Simulation summary

The recoil ejection of H from the surface of H-terminated Si(111) (one H per surface Si) after addition of 1.7 HF per nm² (kick along the outward normal to the H atom, which has 1 H-Si bond to the surface and is outermost, 1.15 nm² cell at 0 K) was studied in r²SCAN molecular dynamics (remark: not checked against measurements), where its residual outward Ek of escaped H (est., E_recoil = 4.474 eV) equals 0.16 eV and its residual outward Ek of escaped H (est., E_recoil = 5.756 eV) equals 1.57 eV. Within r²SCAN on HSE06 geometries, Tc on Ga's site in β-Ga2O3 (charge +3, spin 1/2, on the Ga site with 4 O at a mean 1.84 Å, about Cs symmetry, nucleus: Ga with 6 O at 1.90 to 2.23 Å, 3.55 Å from the atom with the most spin, mean of 2 alike) is found to have a ⁶⁹Ga quadrupolar coupling constant CQ of 22.0 MHz and an atomic spin population (Voronoi partitioning) of 0.006 electrons. Ge(Y)–Si(Y) in cubic Y2O3 (charge +1, spin 1/2, on the Y site with 6 O at a mean 2.28 Å and the Y site with 6 O at a mean 2.28 Å, about C1 symmetry) was studied in r²SCAN on HSE06 geometries (remark: this charge is never the stable one), where its total net spin on germanium atoms equals 0.48 electrons, its total net spin on oxygen atoms equals 0.48 electrons, its total net spin on silicon atoms equals 0.00 electrons and its total net spin on yttrium atoms equals 0.04 electrons. SrZrO3 (perovskite, 8 f.u. cell, 1 Ce in place of Zr) (stress-free, space group P-1) was studied in r²SCAN+rVV10 (remark: not checked against measurements), where its Δr_max(O) from the ideal site equals 0.60 Å. Within harmonic transition-state theory on rev-vdW-DF2, the reaction Al(CH3)2Cl* → Al(CH3)2* + Cl* on Al/Rh-terminated RhAl(110) precovered with 11.9 F per nm² (1.01 nm² cell) (remark: this method missed its lab check on clean surfaces' barriers; the surface itself rearranges; the layer rearranges into a higher form than its reference, and a lower one may exist; an adsorbed state may be short-lived; it may split as it lands; the layer has a lower arrangement that the search missed; may include a further rebuilding of the surface; may be too fast, as any rise to the separated fragments isn't counted) is found to have a log10 kf(200 °C) in s⁻¹ of 12.4, a log10 kf(300 °C) in s⁻¹ of 12.7 and a log10 kf(400 °C) in s⁻¹ of 12.9. the reaction WO2Cl2* → WOCl2* + O* on Si-terminated tetragonal WSi2(112) precovered with 4.0 N(CH3)2 per nm² (1.24 nm² cell) was studied in rev-vdW-DF2 (remark: the surface itself rearranges; the layer rearranges into a higher form than its reference, and a lower one may exist), where its breaking W-O bond distance at the TS equals 2.99 Å, its magnitude of the TS imaginary frequency with the slab atoms held fixed equals 49 cm^-1, its net Bader charge of the adsorbate at the transition state equals -2.67 e and its change in forward activation energy on including zero-point energy equals -0.03 eV. Within r2SCAN, an O atom (bonded to 2 In, 1 Ga and 1 Zn; 3.60 Å from the defect) at an O vacancy holding one H (charge -1; as H on metal; the missing O was bonded to 2 In and 2 Ga; nearest metals Ga at 1.6 Å, Ga at 1.7 Å, In at 2.5 Å, In at 2.9 Å and In at 3.5 Å) in a-In–Ga–Zn–O with cation ratio In:Ga:Zn = 3:2:1 (remark: such values missed their lab check; a learned potential made the glass; metals trap two of the electrons, and in HSE06 such forms are almost never as stable as charge +1; includes a lasting rearrangement of the glass) is found to have a ¹⁷O NMR quadrupolar coupling parameter C_Q of 2.25 MHz and an EFG asymmetry parameter η of 0.77. A Zn atom (bonded to 4 O; 3.85 Å from the defect) at an O vacancy holding two H (charge +2; as one H on metal and a hydroxyl; the missing O was bonded to 1 Ga and 3 Zn; nearest metals Zn at 1.9 Å, Zn at 2.0 Å, Zn at 2.3 Å, Ga at 3.1 Å and Zn at 3.4 Å) in a-In–Ga–Zn–O with cation ratio In:Ga:Zn = 2:1:3 was studied in r2SCAN (remark: such values missed their lab check; a learned potential made the glass), where its ⁶⁷Zn quadrupolar coupling constant C_Q equals 30.9 MHz and its EFG asymmetry parameter η equals 0.31. the gas-phase ligand exchange PtF6 + AlI3 → PtF5I + AlFI2 was studied in r²SCAN-D4//ωB97X-D3(BJ) (remark: not checked against measurements; strong spin-orbit coupling is left out), where its ΔHr(T = 298 K) equals -184.8 kJ/mol. Within r²SCAN+rVV10, an adjacent Nb-on-Mo and Cl-on-S substitution pair in suspended monolayer 2H-MoS2 is found to have an equilibrium charge state at midgap of 0.00 e. a single Ga adatom on monolayer WS2 was studied in HSE06//r²SCAN+rVV10 (remark: the same calculation in r2SCAN+rVV10 missed its lab check on barriers), where its lowest-barrier direction's hop activation energy equals 0.074 eV. Within harmonic transition-state theory on r²SCAN+rVV10//rev-vdW-DF2, the reaction cod* → cyclo[CH2CH2CHCHCH2CHCHCH]* + H* on Ir(100) (cod: 1,5-cyclooctadiene) (remark: the same calculation in rev-vdW-DF2 missed its lab check on barriers) is found to have a log10 kf(200 °C) in s⁻¹ of 9.7, a log10 kf(300 °C) in s⁻¹ of 10.2, a log10 kf(400 °C) in s⁻¹ of 10.6, a lg(k_rev/s⁻¹) at 300 °C, site-normalised, unit coverages of 2.0 and a log10 of the reactive sticking coefficient at 300 °C of 0.0. Within RPBE//rev-vdW-DF2, decomposition of adsorbed Al(CH3)3 to adsorbed Al(CH3)2 and adsorbed CH3 on Mo(321) with 5.4 preadsorbed Al atoms per nm² (1.11 nm² cell) (remark: the barrier may be too low, as DFT didn't follow the whole path; the clean surface's value is doubtful) is found to have a change in apparent activation energy relative to the clean surface, both measured from the gas phase of 0.87 eV. A Ga atom (bonded to 4 O; 3.81 Å from the defect) at an O vacancy holding one H (charge +1; as H on metal; the missing O was bonded to 3 Ga; nearest metals Ga at 1.6 Å, Ga at 1.9 Å, Ga at 2.3 Å, Ga at 3.2 Å and Ga at 3.6 Å) in a-Ga-Zn-O (cation ratio Ga:Zn = 5:1) was studied in r2SCAN (remark: not checked against measurements; a learned potential made the glass; includes a lasting rearrangement of the glass; without the cell's charged background, about 0.2 eV higher per unit of positive charge; with the core hole its sign may differ), where its initial-state Ga 1s binding energy relative to the average for gallium in the defect-free film equals -0.37 eV and its change in the atom's initial-state Ga 1s binding energy on introducing the defect equals -0.34 eV. Within r2SCAN, a freestanding 1.91 nm thick membrane with (110) surface orientation, made of ScAl in #221 (8 atomic layers, 300 K, current along [001]) (remark: not checked against measurements) is found to have a width-normalized ballistic conductance at ΔEF = -0.2 eV of 8.50 G₀/nm, a width-normalized ballistic conductance at ΔEF = -0.1 eV of 9.08 G₀/nm, a width-normalized ballistic conductance at ΔEF = +0.1 eV of 9.67 G₀/nm and a width-normalized ballistic conductance at ΔEF = +0.2 eV of 9.92 G₀/nm. Within HSE06, F(O)–Y(Zr) in monoclinic ZrO2 in #14 (charge +1, spin 1/2, on the O site with 3 Zr at a mean 2.09 Å, about C1 symmetry, nucleus: Zr with 7 O at 2.06 to 2.27 Å, 4.3 Å from the atom with the most spin) (remark: the isotropic part is numerically unsure by about 3 MHz; the isotropic part lacks core polarization) is found to have a smallest-magnitude principal value of the ⁹¹Zr hyperfine tensor of -1.01 MHz, an A(⁹¹Zr) principal value (middle in magnitude) of -1.08 MHz and a largest-magnitude principal value of the ⁹¹Zr hyperfine tensor of -2.40 MHz.